First-principles data

With r2SCAN, we obtain for orthorhombic AgAs2CsSi [Cmme] a modulus of rigidity of 10 GPa and an E of 26 GPa.
Calculations on hexagonal BMo2P [P63/mmc] with r2SCAN yield a modulus of rigidity of 123 GPa and an E of 316 GPa.
With r2SCAN, we obtain for YAuIn [P-62m] (no spin) a modulus of rigidity of 45 GPa and an E of 116 GPa.
With r2SCAN, we obtain for PdPt3S4 [P42/m] a modulus of rigidity of 50 GPa and an E of 136 GPa.